First-principles data

| Formula | Symmetry | System | Functional | Remark | Result |
|---|---|---|---|---|---|
| orthorhombic magnesium cadmium mercury telluride (MgCd₂HgTe₄) | Amm2, No. 38 | - | PET-OMat-S+D3(BJ) (machine-learned potential) | - | Voigt–Reuss–Hill shear modulus 10.69 GPa; Hill Young's modulus E_H 29.33 GPa; Voigt-Reuss-Hill Poisson ratio ν_VRH 0.371; polycrystalline longitudinal elastic wave velocity v_l 3.000 km s⁻¹; transverse wave speed c_T in a polycrystalline solid 1.358 km s⁻¹; Debye temperature Θ_D from the average sound velocity 140.2 K |
| orthorhombic GaInNAs | Pmn2₁, No. 31 | (001) plane strained biaxially by -2% | DFT (PBEsol) | without LO-TO splitting | maximum zone-center phonon frequency (no LO-TO splitting) 571 cm⁻¹ |
| face-centered cubic platinum | - | +2% [111] uniaxial strain | r2SCAN meta-GGA | - | basal-plane ρλ 3.492 10⁻¹⁶ Ω m²; ρλ product along [001] 3.987 10⁻¹⁶ Ω m²; strain energy 2.866 meV/atom; σ (uniaxial, tension positive) 3.344 GPa |
| hexagonal tantalum niobium vanadium nitride (Ta₃NbV₂N₆) | P6̄, No. 174 | - | DFT (PBEsol) | - | lowest optical phonon frequency at Γ (imaginary shown as negative) 157.9 cm⁻¹; phonon-limited basal-plane resistivity at 300 K 18.18 micro-ohm cm; phonon resistivity ρ_ph parallel to c at T = 300 K 20.37 micro-ohm cm; EPC constant λ 0.143; conduction-electron mean free path at 300 K 18.80 nm |
| rhombohedral beryllium zinc sulfide (BeZn₃S₄) | R3m, No. 160 | uniaxial [11̄00] strain of +2.4%, laterally clamped | HSE06 hybrid DFT | - | calculated lowest direct band-gap energy E_dir 3.679 eV |
| orthorhombic barium lead sulfide (BaPb₃S₄) | Cmmm, No. 65 | +0.8% [010] uniaxial strain | r2SCAN meta-GGA | - | strain energy 0.666 meV/atom; σ (uniaxial, tension positive) 0.929 GPa |
| monoclinic thallium palladium mercury bromide (Tl₂PdHgBr₆) | C2/m, No. 12 | same cell size and shape as Tl₂PdHgCl₆ | PBEsol0 | - | calculated lowest direct band-gap energy E_dir 2.770 eV |
| trigonal InAl₂P₂Sb | P3m1, No. 156 | - | PET-MAD-S 1.6 (machine-learned potential) | - | compression modulus 64 GPa |